First-principles data

SnSrHfTiO6 (Pmm2) by PBEsol (remark: doubtful) → unit cell dimension c 4.205 angstrom